Computed values

crystal & symmetry & theory & remark & computed band gap [eV] \\
\hline
Li$_{2}$CeNdO$_{2}$Te$_{2}$ & P4mm & HSE06 & 4f levels left out & 2.6 \\
KNaTeO3 & P-3 & HSE06 & - & 4.7 \\
K$_{2}$SnAs$_{2}$ & Ibam & HSE06 & - & 1.7 \\
CsNaPo & P4/nmm & HSE06 & - & 2.1 \\
Ag3SbCl2F6 & C2/m & HSE06 & - & 3.0 \\
PtSeS & C2/m & HSE06 & - & 1.2 \\
MoO(PO$_{4}$) & Pnma & HSE06 & - & 2.3 \\
Mg$_{4}$AgZn & I422 & r2SCAN & - & 0.0 \\
CaAgScSe$_{3}$ & Cmcm & HSE06 & - & 1.8 \\
CdAlRhS$_{4}$ & P4$_{1}$22 & HSE06 & - & 2.6 \\
Cs$_{2}$PaOI$_{5}$ & I4mm & HSE06 & - & 3.4 \\
Ba$_{2}$SrPt$_{4}$Sb$_{3}$ & P$\bar{4}$m2 & r2SCAN+rVV10 & - & 0.0 \\
MgIrTlH$_{6}$ & P312 & r2SCAN & - & 2.0 \\
Ca2MgO3 & P-3m1 & HSE06 & - & 5.7 \\
Rb5ThO5 & C2/m & HSE06 & - & 0.5 \\
Sc2Ga2Sn & P4/mbm & r2SCAN & - & 0.0 \\
PbInBr$_{2}$Cl & Cmcm & HSE06 & - & 2.8 \\
Na$_{4}$Y$_{3}$TiS$_{8}$ & R$\bar{3}$m & r2SCAN & - & 0.6 \\
CaSn2O4 & Imma & GW (G0W0 from r2SCAN) & - & 3.0 \\
Cs2RbIrO6 & Fm-3m & HSE06 & - & 1.6 \\
Rh$_{4}$Zn$_{2}$GaSi & P4/mmm & r2SCAN & - & 0.0 \\
MgGaGe & R$\bar{3}$m & r2SCAN & - & 0.0 \\
YSBr & Pmmn & HSE06 & - & 3.9 \\
CuAgAu$_{2}$ & I4/mmm & HSE06 & - & 0.0 \\